{"formula": "Ba₂SiS₄", "sg": "P2₁/m, #11", "case": "600 K", "xc": "r²SCAN+rVV10", "lattice thermal conductivity within one 100 nm grain (a) [W/(m K)]": 0.55, "lattice thermal conductivity within one 100 nm grain (b) [W/(m K)]": 0.68, "lattice thermal conductivity within one 100 nm grain (c) [W/(m K)]": 0.66}
{"formula": "BaSiAs2", "sg": "I-42d", "case": "at 600 K", "xc": "r²SCAN+rVV10", "lattice thermal conductivity within one 100 nm grain (a) [W/(m K)]": 0.93, "lattice thermal conductivity within one 100 nm grain (b) [W/(m K)]": 0.93, "lattice thermal conductivity within one 100 nm grain (c) [W/(m K)]": 0.49}
{"formula": "MnVO₄", "sg": "Imma, #74", "case": "300 K", "xc": "r²SCAN+U", "lattice thermal conductivity within one 100 nm grain (a) [W/(m K)]": 13, "lattice thermal conductivity within one 100 nm grain (b) [W/(m K)]": 9.5, "lattice thermal conductivity within one 100 nm grain (c) [W/(m K)]": 2.9}
{"formula": "Ba3Zr2VO9", "sg": "C2/m", "case": "at 600 K", "xc": "r²SCAN+U", "lattice thermal conductivity within one 100 nm grain (a) [W/(m K)]": 2.7, "lattice thermal conductivity within one 100 nm grain (b) [W/(m K)]": 2.4, "lattice thermal conductivity within one 100 nm grain (c) [W/(m K)]": 2.5}
{"formula": "AgVAsO6", "sg": "C2/c", "case": "at 600 K", "xc": "r2SCAN meta-GGA", "lattice thermal conductivity within one 100 nm grain (a) [W/(m K)]": 3.4, "lattice thermal conductivity within one 100 nm grain (b) [W/(m K)]": 2.9, "lattice thermal conductivity within one 100 nm grain (c) [W/(m K)]": 1.7}
{"formula": "RbNd₂CuS₄", "sg": "Cmcm, #63", "case": "600 K", "xc": "r2SCAN meta-GGA", "lattice thermal conductivity within one 100 nm grain (a) [W/(m K)]": 1.3, "lattice thermal conductivity within one 100 nm grain (b) [W/(m K)]": 0.71, "lattice thermal conductivity within one 100 nm grain (c) [W/(m K)]": 0.83}
{"formula": "BaLaCuS₃", "sg": "Pnma, #62", "case": "300 K", "xc": "r2SCAN meta-GGA", "lattice thermal conductivity within one 100 nm grain (a) [W/(m K)]": 1.3, "lattice thermal conductivity within one 100 nm grain (b) [W/(m K)]": 1.8, "lattice thermal conductivity within one 100 nm grain (c) [W/(m K)]": 1.2}
{"formula": "CdGeO3 ilmenite", "sg": "R-3", "case": "at 600 K", "xc": "r2SCAN meta-GGA", "lattice thermal conductivity within one 100 nm grain (a) [W/(m K)]": 3.5, "lattice thermal conductivity within one 100 nm grain (b) [W/(m K)]": 3.5, "lattice thermal conductivity within one 100 nm grain (c) [W/(m K)]": 2.6}
{"formula": "Ba₃SrSn₂", "sg": "Ibam, #72", "case": "300 K", "xc": "r2SCAN meta-GGA", "lattice thermal conductivity within one 100 nm grain (a) [W/(m K)]": 0.54, "lattice thermal conductivity within one 100 nm grain (b) [W/(m K)]": 0.55, "lattice thermal conductivity within one 100 nm grain (c) [W/(m K)]": 0.62}
{"formula": "Sr₃RuO₆", "sg": "R3̄, #148", "case": "600 K", "xc": "r2SCAN meta-GGA", "lattice thermal conductivity within one 100 nm grain (a) [W/(m K)]": 2.1, "lattice thermal conductivity within one 100 nm grain (b) [W/(m K)]": 2.1, "lattice thermal conductivity within one 100 nm grain (c) [W/(m K)]": 1.7}
{"formula": "AgCd₂AlSe₄", "sg": "I4̄2m, #121", "case": "300 K", "xc": "r²SCAN+rVV10", "lattice thermal conductivity within one 100 nm grain (a) [W/(m K)]": 0.98, "lattice thermal conductivity within one 100 nm grain (b) [W/(m K)]": 0.98, "lattice thermal conductivity within one 100 nm grain (c) [W/(m K)]": 0.90}
{"formula": "SrZnAs₂O₇", "sg": "P2₁/c, #14", "case": "600 K", "xc": "r2SCAN meta-GGA", "lattice thermal conductivity within one 100 nm grain (a) [W/(m K)]": 1.3, "lattice thermal conductivity within one 100 nm grain (b) [W/(m K)]": 1.3, "lattice thermal conductivity within one 100 nm grain (c) [W/(m K)]": 1.2}
{"formula": "Ni₂P₅O₁₅", "sg": "P2/c, #13", "case": "300 K", "xc": "r²SCAN+U", "remark": "metallic, and in good metals electrons carry most of the heat; the lattice part leaves out scattering by electrons, so may be too high", "lattice thermal conductivity within one 100 nm grain (a) [W/(m K)]": 1.8, "lattice thermal conductivity within one 100 nm grain (b) [W/(m K)]": 1.2, "lattice thermal conductivity within one 100 nm grain (c) [W/(m K)]": 1.7}
{"formula": "BaAlSi₄O₃N₅", "sg": "Cmc2₁, #36", "case": "300 K", "xc": "r2SCAN meta-GGA", "lattice thermal conductivity within one 100 nm grain (a) [W/(m K)]": 3.8, "lattice thermal conductivity within one 100 nm grain (b) [W/(m K)]": 1.8, "lattice thermal conductivity within one 100 nm grain (c) [W/(m K)]": 2.6}
{"formula": "SrCa₂WO₆", "sg": "R3, #146", "case": "300 K", "xc": "r2SCAN meta-GGA", "lattice thermal conductivity within one 100 nm grain (a) [W/(m K)]": 2.6, "lattice thermal conductivity within one 100 nm grain (b) [W/(m K)]": 2.6, "lattice thermal conductivity within one 100 nm grain (c) [W/(m K)]": 2.3}
{"formula": "Gd₄Al₄O₁₁", "sg": "Pm, #6", "case": "600 K", "xc": "r2SCAN meta-GGA", "lattice thermal conductivity within one 100 nm grain (a) [W/(m K)]": 3.2, "lattice thermal conductivity within one 100 nm grain (b) [W/(m K)]": 3.0, "lattice thermal conductivity within one 100 nm grain (c) [W/(m K)]": 3.0}